We ran r2SCAN+rVV10 on a free-standing (101) film of 8 cation layers cut from polar orthorhombic (Pca21) ZrO2 (polar axis c, with 3 × (O replaced by NH) on each face per 37 Å² cell, faces named by its polarization as cut) (remark: not checked against measurements; the film left that phase as it relaxed, and what it became depends on the search) and found that its change from the bulk in the spacing between cation layers 1 and 2 (counted from the polarization's positive face) is -16.5 %, its change from the bulk in the spacing between cation layers 2 and 3 (counted from the polarization's positive face) is 9.9 %, its change from the bulk in the spacing between cation layers 3 and 4 (counted from the polarization's positive face) is -8.9 %, its change from the bulk in the spacing between cation layers 4 and 5 (counted from the polarization's positive face) is 10.0 %, its change from the bulk in the spacing between cation layers 5 and 6 (counted from the polarization's positive face) is -8.9 % and its change from the bulk in the spacing between cation layers 6 and 7 (counted from the polarization's positive face) is 9.9 %.